r2SCAN+SOC run on MnCoAl2 (No. 123) finished: magnetic anisotropy constant = 0.49 MJ/m³, magnetic anisotropy energy = 0.15 meV per magnetic atom, magnetic anisotropy field = 2.0 T, magnetic hardness parameter = 1.30, bound on the energy product = 72 kJ/m³
r2SCAN with HSE06 band edges run on Si2(CN2)N2 (No. 41), tungsten interstitial defect (remark: further charges may be stable) finished: transition level above valence band (+3/+2) = 0.42 eV
r2SCAN run on SrPtGa (No. 194) finished: field gradient Vzz (Pt) = 21.1 ×10²¹ V/m², field gradient's asymmetry (Pt) = 0.00
HSE06+SOC run on MgP2 (Cmce) finished: undoped Seebeck coefficient with scattering by density of states (600 K) = -1029 μV/K
r2SCAN run on Sc4CN (No. 12) finished: formation energy = -1.02 eV/atom
r2SCAN with HSE06 band edges run on Ca3N2 (R-3c), interstitial Ca, in the growth that favours it most (remark: further charges may be stable) finished: formation energy with Fermi level at valence band top (charge +2) = -0.39 eV
r2SCAN+SOC run on Bi2Se3 (No. 11) (remark: The undoped crystal's own electrons and holes change the coefficient by 10 μV/K or more up to 10¹⁹ per cm³ at 600 K and up to 10²⁰ at 900 K, and the second set's often at heavier doping and lower temperature too. Those values, of which some even have their sign reversed, hang on the gap, and on giving electrons and holes the same relaxation time. r2SCAN usually makes a gap too narrow. HSE06 gives these bands a gap of 0.62 eV) finished: undoped Seebeck coefficient (second, 900 K) = 14 μV/K
r2SCAN run on BiMgIO6 (P312) finished: rms displacement along one axis at 0 K (Bi) = 0.032 Å, rms displacement along one axis at 0 K (Mg) = 0.050 Å, rms displacement along one axis at 0 K (I) = 0.029 Å, rms displacement along one axis at 0 K (O) = 0.057 Å
r2SCAN with HSE06 band edges run on GaVO4 (Cmcm), Mo on V's site, in the growth that favours it most (remark: further charges may be stable) finished: formation energy with Fermi level in mid gap = 0.13 eV
r2SCAN+rVV10 with HSE06 band edges run on P-62m TaN(10-10) on F-43m AlAs(110) (remark: this method failed a lab check: a barrier's change between two metals on one substrate) finished: electron barrier = 0.75 eV, hole barrier = 1.23 eV
r2SCAN+rVV10 run on Y2AgAuS4 (No. 187) finished: quadrupole coupling size (Au) = 638 MHz, highest NQR line (Au) = 319 MHz
r2SCAN with HSE06 band edges run on AgScS2 (No. 164), manganese substituting for scandium, in the growth that favours it most finished: formation energy with Fermi level in mid gap = 0.27 eV
r2SCAN run on FrOsF6 (No. 148), Mössbauer signal from 189Os nuclei finished: quadrupole coupling (Os) = -1.10 mm/s, field gradient Vzz (Os) = -1.55 ×10²¹ V/m², field gradient's asymmetry (Os) = 0.00
r2SCAN+SOC run on YAs3O9 (Cc), electrons finished: Seebeck coefficient at 300 K (doping 1e+21 per cm³) = -19 μV/K
r2SCAN run on Hf2RuIr (No. 63) finished: quadrupole coupling size (Ir) = 361 MHz, highest NQR line (Ir) = 185 MHz
r2SCAN+SOC run on LaCoNiAs2 (No. 129) finished: orbital moments (spins along c, La) = -0.005 μB, orbital moments (spins along a, La) = -0.008 μB